Simulation summary

bond scission in adsorbed HfHNCl yielding HfHCl* + N* on the Hf/N termination of HfN(100)
functional: rev-vdW-DF2
Hf-N distance in the transition state (breaking bond): 2.89 Å
magnitude of the transition state's imaginary frequency (rigid slab): 66 cm-1
net Bader charge on the adsorbate in the transition state: -1.42 e
zero-point correction to the forward barrier: -0.03 eV